DFT results

diamond cubic Si (Fd-3m), Tc on Si's site, in its lowest form at each charge by hybrid DFT (HSE06) (remark: a charge isn't stable at this strain) -> change in defect formation energy at -2% biaxial strain in the (001) plane, most favorable orientation, charge state +1, Fermi level at the VBM 114 meV, change in defect formation energy at +2% biaxial strain in the (001) plane, most favorable orientation, charge state +1, Fermi level at the VBM 100 meV, formation energy at -1% strain under [110] uniaxial stress relative to the unstrained crystal, charge state +1, energetically most favourable orientation, Fermi level at the valence band maximum 80 meV, formation energy at +1% strain under [110] uniaxial stress relative to the unstrained crystal, charge state +1, energetically most favourable orientation, Fermi level at the valence band maximum 25 meV
zinc-blende InP (F$\bar{4}$3m), substitutional Li impurity at the In site (LiIn), energetically preferred configuration in each charge state by hybrid DFT (HSE06) (remark: it may have changed its form) -> change in defect formation energy at -2% biaxial strain in the (001) plane, most favorable orientation, charge state -1, Fermi level at the VBM -172 meV
3C-SiC (F$\bar{4}$3m), substitutional N impurity at the C site neighboring a vacancy on the C sublattice (NC–VC), energetically preferred configuration in each charge state by hybrid DFT (HSE06) (remark: a charge isn't stable at this strain; not checked against measurements) -> change in defect formation energy at -2% biaxial strain in the (001) plane, most favorable orientation, charge state -1, Fermi level at the VBM -284 meV, change in defect formation energy at +2% biaxial strain in the (001) plane, most favorable orientation, charge state -1, Fermi level at the VBM -244 meV
zinc-blende GaP (F$\bar{4}$3m), vacancy on the P sublattice (VP), energetically preferred configuration in each charge state by hybrid DFT (HSE06) (remark: a charge isn't stable at this strain; not checked against measurements) -> change in defect formation energy at -2% biaxial strain in the (001) plane, most favorable orientation, charge state +3, Fermi level at the VBM 470 meV
cubic In$_2$O$_3$, substitutional N impurity at the O site (NO), energetically preferred configuration in each charge state by hybrid DFT (HSE06) (remark: the supercell may bias an open shell's anisotropy; it may have changed its form; not checked against measurements) -> change in defect formation energy at -2% biaxial strain in the (001) plane, most favorable orientation, charge state +2, Fermi level at the VBM 6 meV